Calculated properties

* NiAuTe (Pnma): r2SCAN+rVV10 density 11.54 g/cm³, energy above competing phases 160 meV/atom, cohesive energy 3.72 eV/atom, states at Fermi level 0.55 per eV per atom